Q: What does RPBE give for C11b-WSi2 (114)[1-10] STGB with interstitial O (1 solute atom per 0.82 nm²) (remark: not checked against measurements)?
A: The ΔW_sep per solute atom (Rice-Wang), solute at the most stable site of either fracture surface, negative for embrittlement is -2.52 eV.

Q: What does DFT (r2SCAN) give for Cd on Au's site in AuAl2 (Fm-3m) (rich limits set by the pure elements or spontaneous vacancies, ignoring other compounds) (remark: not checked against measurements)?
A: The heat of solution of bulk cadmium at the Au-rich limit is 2.21 eV and the heat of solution of bulk cadmium at the Al-rich limit is 0.76 eV.

Task: estimate the PW6B95-D3(BJ)//ωB97X-D3(BJ) result for the gas-phase protolysis Si(CH3)3(OCH3) + CH3OH → Si(CH3)2(OCH3)2 + CH4.
Answer: ΔHr(T = 298 K) -120.9 kJ mol⁻¹

Q: What does PBEsol at r²SCAN's lattice give for F on O's site next to interstitial H in ZrSiO4 (I41/amd) (charge 0, C1 symmetry, local vibrational mode: the 3rd highest of 4, in a phonon gap) (remark: its lab check passed, but had no case like this)?
A: The harmonic frequency ω is 802 cm^-1.

Task: estimate the ωB97M-V/SMD//B3LYP-D4 result for the Si–O bond cleavage of SiH(CH3)2–OSiH3 by HF in aqueous solution (cluster model of a silylated oxide or low-k dielectric film) (3 additional explicit H₂O, etchant at 1 mol L⁻¹, associative reaction path) (remark: this method missed its lab check; the change with temperature is unreliable).
Answer: Gibbs free energy barrier at 80 °C (largest rise from the reactants or any preceding minimum) 96.4 kJ mol⁻¹ and decadic logarithm of the Eyring–Polanyi rate per bond in s⁻¹ at 80 °C with etchant at 1 mol dm⁻³ -1.4

Task: estimate the PBEsol on HSE06 geometries result for a Cr_{Ge} center in diamond-cubic germanium (at the measured lattice, charge 0, spin 1, about Td symmetry, nucleus: Cr with 4 Ge at 2.47 to 2.48 Å, part of the defect and with the most spin) (remark: may be spin-contaminated).
Answer: local spin population from Voronoi analysis 2.936 electrons

Q: What does r²SCAN on r²SCAN+rVV10 geometries give for a surface O atom (bonded to Al, and to Ta of the adsorbate; accepting an H bond from O; 0.3 Å below the adsorbate-free surface's top heavy atom) beside reacted Ta(NtBu)(NEt2)3 (turned into C16H41N4Ta (with H2 from the slab, on O)) on amorphous Al2O3 surface at a coverage of 7.2 OH per nm² (surface coverage 0.45 nm⁻²) (remark: one small patch, and a learned potential made the glass; the surface is metastable, as it has a lower form; other products may be lower)?
A: The net Bader charge of the oxygen atom in the ground state is -1.43 e and the Bader charge on core-ionised O, counting the hole's positive charge is -0.84 e.

Q: What does r²SCAN+rVV10//rev-vdW-DF2 give for the reaction SiHCl3* → SiCl3* + H* on Si-terminated TaSi2(10-12) precovered with 7.9 CH3 per nm² (1.53 nm² cell) (remark: the same calculation in rev-vdW-DF2 missed its lab check on clean surfaces' barriers; the layer has a lower arrangement that the search missed; the surface itself rearranges; the barrier may be too low, as DFT didn't follow the whole path)?
A: The transition-state level on the energy profile, with the gas-phase reactant as zero is 0.80 eV.